Computed values

gaseous IrCp(cod) (name: (1,5-cyclooctadiene)(cyclopentadienyl)iridium) was studied in PBE0-D3(BJ)//ωB97X-D3(BJ) (remark: not checked against measurements; the ion is at best metastable), where its adiabatic electron affinity (AEA) equals -0.68 eV and its vertical detachment energy of the anion equals 0.34 eV.

Within B2GP-PLYP-D3(BJ)//ωB97X-D3(BJ), gaseous Pt(PMe3) (name: (trimethylphosphine)platinum) (remark: not checked against measurements; more diffuse functions might bind the anion more) is found to have an adiabatic electron affinity (AEA) of 0.20 eV and a vertical detachment energy of the anion of 0.28 eV.